## SrCaLaFe3O9 in P3m1
vdW-DF-C09 results
remark: doubtful: it includes the strain energy of another functional's geometry
mixing energy relative to Sr2LaFe3O9 and Ca2LaFe3O9 in the P-3m1 structure: 0.990 meV atom⁻¹